Computed values

PBEsol predicts that CaO6PbSrZr (R3) (uniaxially strained by -1.6% along [1-100]) has an average volume per atom of 13.9 Å³/atom. r2SCAN gives AuClCs3I2Rb (Pm) a lowest optical phonon frequency at Γ (imaginary shown as negative) of 21.08 cm^-1, an average high-frequency dielectric constant of 2.787 and a mean long-wavelength refractive index of 1.669. PBEsol gives BCaCu2Zn2 (P4/mmm) an elastic constant C33 of 166.4 GPa, an elastic constant C44 of 51.86 GPa, a directionally averaged bare plasma frequency of 4.669 eV, a ħω_p,ab of 5.249 eV, an intraband plasma frequency ωp (E ∥ c) of 3.206 eV and a (ρλ)_avg over directions of 15.98 10⁻¹⁶ Ω m². r2SCAN gives Al2Ga2N3Sb (Cm) an average volume per atom of 15.3 Å³/atom. r2SCAN predicts that B2Co2Ta (I4/mmm) (-2.25% isotropic strain within the (110) plane) (remark: without LO-TO splitting) has an ω_max(Γ) of 739 cm^-1. optB88-vdW gives Hf2InN (R3m) a density of states N(E) averaged over approximately EF ± 0.2 eV of 0.363 states/eV per atom, a ⟨vF⟩ of 4.866 10⁵ m/s and an energy relative to the P63/mmc phase of 12.06 meV per atom. PBEsol predicts that potassium tellurate(IV) (K2TeO3) (P321) has an εs of 7.7. r2SCAN predicts that CaMg3Se4 (Cm) (remark: doubtful) has a harmonic mean of the directional hole effective masses of 0.876 m_0.